First-principles data

MnPd4Zn3 (Pmmm) by r²SCAN => magnetic moment 0.59 μB per atom
Mg12Sc (I4/mmm) by SevenNet-0 (machine-learned potential) => formation energy 0.04 eV per atom
TaTi2O6 (P4_2/mnm), (001) surface, 4.5 Å thin film by r²SCAN+D3(BJ)-ATM => surface energy 1.85 J/m²
Zr3RhN, slab cut parallel to the (110) plane, ~9 Å thick, indexed on the ordered crystal's axes, outermost Zr replaced by Sn by PBEsol => density of states within about 0.2 eV of the Fermi level 0.673 states/eV per atom
SrAgBi (R-3m), (11-20) surface, 5.0 Å thin film by HSE06 (remark: doubtful: it includes the strain energy of another functional's geometry) => surface energy 0.54 J/m²
YRhGe (Pnma), (110) surface, 7.2 Å thin film by PBEsol => calculated band gap 0.00 eV
LaInZnTe3 (P2_1/m) by PBEsol => lowest optical phonon at the zone centre (negative if imaginary) 28.07 cm⁻¹
Sc2ZrGa9 (P4/mmm), neutral C_i center, relative to the pure elements, supercell of 48 atoms by HSE06 (remark: doubtful: it includes the strain energy of another functional's geometry) => formation energy 2.05 eV